Formula & Symmetry & Case & Theory & Remark & Highest zone-center phonon frequency [cm-1] & lab value \\
\hline
CuInSn & P42/mmc & - & LDA & without LO-TO splitting & 188 & - \\
Ba2CaO3S3Zn3 & R3 & -4.5% (0001) biaxial strain & GGA-PBEsol & without LO-TO splitting & 550 & - \\
Ag4Br5Fr & Immm & - & r²SCAN & without LO-TO splitting & 144 & - \\
ordered PtSe1.2Te0.8 & P3m1 & +0.75% strain applied along the [11-20] axis & r2SCAN+D3(BJ) & without LO-TO splitting & 208 & - \\
Co9Ta2Ti & P-3m1 & under biaxial strain of +3% in the (0001) plane, other dimensions fixed & r²SCAN & without LO-TO splitting & 270 & - \\
CuMg4Rh & I422 & - & r²SCAN & without LO-TO splitting & 288 & - \\
Sc2SiTe & R-3m & - & r²SCAN & without LO-TO splitting & 314 & - \\
CdCl2-type Cl2Mg & - & [1-100]–[11-20] shear strain: +5.4% & PBEsol+D3 & without LO-TO splitting & 363 & - \\
CuMgP & F-43m & - & r²SCAN & without LO-TO splitting & 334 & - \\
Al4InP4Sb & R3m & under uniaxial strain of +3% in the [11-20] direction, other dimensions fixed & PET-OMat-S (machine-learned potential) & without LO-TO splitting & 431 & - \\
SiTi & Cmcm & - & r²SCAN & without LO-TO splitting & 461 & - \\
AsNa3S4 & Pmn2_1 & lattice parameters set to Ag3AsS4 values & r²SCAN & without LO-TO splitting & 440 & - \\
ordered Mg0.75Zn0.25O & Pmmm & -2.4% (001) biaxial strain & GGA-PBEsol & without LO-TO splitting & 576 & - \\
L12 AlCu3 & - & pressure: 3 GPa & HSE06 & without LO-TO splitting & 295 & - \\
GaPt2SbTi2 & I-42d & - & GGA-PBEsol & without LO-TO splitting & 285 & - \\
Au2Nb2V & I4/mmm & - & MACE-MPA-0 (machine-learned potential) & without LO-TO splitting & 184 & - \\
InGa2P3 & I-4m2 & +1.2% biaxial strain in the (001) plane & GGA-PBEsol & without LO-TO splitting & 350 & - \\
Al2BaGa2O8Sr & P-3 & +0.5% (0001) biaxial strain & GGA-PBEsol & without LO-TO splitting & 894 & - \\
rock-salt CZr & - & - & GGA-PBEsol & without LO-TO splitting & 442 & zone-centre TO phonon 13 THz (zone-centre optical mode, TO and LO not distinguished) \\
CN3V2Zr2 & Pm & - & PET-MAD-S 1.6 (machine-learned potential) & without LO-TO splitting & 665 & - \\
TaW5 & Cmmm & -2.4% strain applied along the [001] axis & SevenNet-l3i5 (machine-learned potential) & without LO-TO splitting & 196 & - \\
TaZr3Ti2N6 & P-3m1 & - & PET-OMat-S (machine-learned potential) & without LO-TO splitting & 538 & - \\
CaPdF6 & Fm-3m & +1% biaxial strain in the (111) plane & r²SCAN & without LO-TO splitting & 631 & - \\
ordered Si0.5Sn0.5 & P-4m2 & - & r²SCAN & without LO-TO splitting & 402 & - \\
Ag2BeSnTe4 & I-42m & - & GGA-PBEsol & without LO-TO splitting & 465 & - \\
AuHgRbS2 & Cmme & - & MACE-MPA-0 (machine-learned potential) & without LO-TO splitting & 327 & - \\
MgCd2S3 & I-4m2 & +0.5% uniaxial strain along [001] & r²SCAN & without LO-TO splitting & 353 & - \\
Au2CoCuSn2 & Immm & - & PET-OMat-S (machine-learned potential) & not the ground state; without LO-TO splitting & 184 & - \\
NSe & C2/c & - & HSE06+D3(BJ) & without LO-TO splitting & 852 & - \\
γ′-AlPt3 & - & -0.8% (110) biaxial strain & MEAM (force field) & without LO-TO splitting & 372 & - \\
SrPdH6 & R-3m & - & r²SCAN & without LO-TO splitting & 2036 & - \\
Sc3InGa2N6 & P3m1 & - & GGA-PBEsol & without LO-TO splitting & 659 & - \\